Computed values

bare zinc-blende ZnS(110), surface S atom (bonded to 3 O of the adsorbate; 1.1 Å above the adsorbate-free surface's top heavy atom) beside reacted O3 (split into 3 × O (on S and Zn)), coverage 0.82 per nm² by r²SCAN on r²SCAN+rVV10 geometries (remark: other products may be lower) => initial-state Bader charge of S (no core hole) 2.47 e, net Bader charge of the core-ionized sulfur atom, core-hole charge included 1.97 e
monoclinic HfO2 (space group P21/c), S on O's site next to interstitial Cu, charge +1, on the O site with 3 Hf at 2.04 to 2.14 Å, atom: S with 1 Cu at 2.20 Å, 5 Hf at 2.41 to 3.16 Å and 5 O at 2.66 to 2.85 Å, part of the defect by r2SCAN => ground-state partial charge on sulfur from Bader analysis -1.04 e
Ge, Ga_Ge-S_Ge associate, at the measured lattice, charge +1, atom: S with 3 Ge at 2.48 to 2.49 Å and 1 Ga at 2.60 Å, part of the defect by r2SCAN => ground-state partial charge on sulfur from Bader analysis -0.80 e